compound & symmetry & functional & remark & result \\
\hline
SnBiTe3 & R-3 & DFT (LDA) & - & shear modulus (VRH average) 15.19 GPa; Hill-averaged Young's modulus 38.88 GPa; c11 62.06 GPa; c12 19.43 GPa; c13 19.03 GPa; c33 35.12 GPa \\
MgPbTi2O6 & Pmm2 & DFT-HSE06 & doubtful: two programs disagree under PBEsol & unit-cell parameter c 4.624 Å \\